DFT results

dissociative ionization of gas-phase SiF(OH)2 by electron impact to give Si(OH)2⁺ + F + 2e⁻ by r2SCAN-D4//ωB97X-D3(BJ) (remark: not checked against measurements) => thermochemical threshold at 0 K 13.61 eV